DFT results

optB88-vdW gives PbSrTe2 (space group P4/mmm, no. 123) a calculated band gap of 1.20 eV.

MS-PBEl predicts that Zr3Fe2Au (space group P4/mmm) has a density of states within about 0.2 eV of the Fermi level of 0.650 states/eV per atom.

PET-OMat-S (machine-learned potential) predicts that V5NbC2As2 (space group Amm2, no. 38) (remark: without LO-TO splitting) has a top optical phonon of 735 cm⁻¹.

r²SCAN gives GaNi2Y (space group P6_3/mmc, no. 194) a volume of 16.3 Å³ per atom.